Calculated properties

Within PET-OMAD-S+D3(BJ) (machine-learned potential), In$_{8}$Te$_{3}$Se$_{3}$S$_{2}$ (No. 156) ([1$\bar{1}$00], [0001] shear strain component = +3%) is found to have an E(ε) − E(0) of 0.768 meV per atom and a shear stress τ of 0.298 GPa.